First-principles data

Ag at the Σ7 (111) twist grain boundary in fcc Cu, 0.86 solute atoms per nm² by PBEsol (remark: the same calculation in r2SCAN missed its lab check) => segregation energy from its most stable site in bulk Cu (negative if bound) (most stable site) -0.16 eV